DFT results

DFT (r2SCAN) run on WSc2O6 (100) in P4_2/mnm, top layer O, then 2 O, from the bulk band edges finished: CBM depth below vacuum = 4.94 eV
hybrid DFT (HSE06) run on SrZnAsF in P4/nmm, (100) surface, ending in SrZnAsF over SrZnAsF, from the bulk band edges finished: CBM depth below vacuum = 2.40 eV